Calculations on YFe2Co3 (space group P6/mmm) (transition: Curie) with PBE force theorem, mean field yield a mean-field TC from force-theorem exchange parameters of 1781 K.
Calculations on CrSi2P2Br2 (space group Cm) with DFT-r2SCAN yield a cell volume per atom of 24 Å^3/atom.
Calculations on LaNb3WO12 (space group Pm) (temperature: 1200) with PET-MAD, by heating in classical dynamics yield a Ts (first symmetry-changing transition of the MD-averaged structure, universal ML potential) of 412 K.
With DFT-r2SCAN, we obtain for Cs2KCoF6 (space group Fm-3m) a magnetic moment of 0.0 Bohr magnetons per atom.
With a test of r2SCAN+U+rVV10's magnetic order (no splitting calculated), we obtain for CdNi2O4 (space group I41/amd) a mean altermagnetic spin-splitting energy calculated with the HSE06 hybrid functional of 0.000 eV.
With DFT-r2SCAN, we obtain for K2BC3N3 (space group Fdd2) a density of 1.74 g/cm³, a formation energy with respect to competing phases of 344 meV atom⁻¹ and an E_coh per atom of 5.31 eV atom⁻¹. Experimentally, K2BC3N3 (orthorhombic) has a density of 1.749 g/cm³ (150 K, calculated from X-ray cell).
With DD-r2SCANH, we obtain for MgBe2N2 (space group P-3m1) an Eg^dir − Eg (DD-r2SCANH) of 1.18 eV.
With DFT-r2SCAN, we obtain for PbReO3 (space group R-3c) a theoretical smallest direct band-gap energy Eg,dir of 1.22 eV.